Computed values

With HSEsol, we obtain for the (001) Rh8Sn surface (No. 139) (5.8 Å thick layer) a calculated VBM–CBM gap of 0.00 eV. With DFT (PBEsol), we obtain for the (0001) Ba3RhC3N3 surface (No. 176) (11.5 Å thick layer) a calculated VBM–CBM gap of 0.00 eV. Calculations on the (10-11) hcp aluminum surface (6.5 Å thick layer) with r²SCAN+D3(BJ)-ATM yield a calculated VBM–CBM gap of 0.00 eV. In experiments on bulk Al (Fm-3m), the band gap is 0 eV (a metal, no gap). With HSE06 hybrid DFT, we obtain for Ca2Y4Au4ZnAgIn6 (No. 44) a calculated VBM–CBM gap of 0.00 eV. Calculations on Cs3SbTe3 (R3m) with B3LYP yield a calculated VBM–CBM gap of 2.42 eV. Calculations on the (11-20) surface of KAcSeTe (R3m) (9.3 Å film) with HSE12 yield a calculated VBM–CBM gap of 3.06 eV. Calculations on SnGeSe2 (P21/m) with HISS yield a calculated VBM–CBM gap of 1.37 eV. Calculations on the (110) Co2AlSi surface (No. 123) (3.8 Å thick layer) with HSE06 hybrid DFT yield a calculated VBM–CBM gap of 0.00 eV. Calculations on the (001) surface of AgIn4 (I4/m) (9.8 Å film) with HISS yield a calculated VBM–CBM gap of 0.00 eV. Calculations on Hf3In5 (Cmmm) with HSE12+SOC yield a calculated VBM–CBM gap of 0.00 eV. With WC, we obtain for Sn3Si3C2 (Pmm2) a calculated VBM–CBM gap of 0.00 eV. With r²SCAN+D3(BJ)-ATM, we obtain for the (110) Sr2MgBi2 surface (No. 36) (4.7 Å thick layer) a calculated VBM–CBM gap of 1.26 eV. Calculations on SnPt2O6 (No. 12) with r²SCAN+rVV10 yield a calculated VBM–CBM gap of 1.81 eV. With HSE06 hybrid DFT, we obtain for the (10-10) BaIrGa2 surface (No. 194) (3.7 Å thick layer) a calculated VBM–CBM gap of 0.00 eV. Calculations on ordered LaCr2Si0.5Ge1.5C (No. 107) with r2SCAN meta-GGA yield a calculated VBM–CBM gap of 0.00 eV. Calculations on ordered ZrSe1.5Te0.5 (No. 8) with HSE06+D3 yield a calculated VBM–CBM gap of 0.38 eV.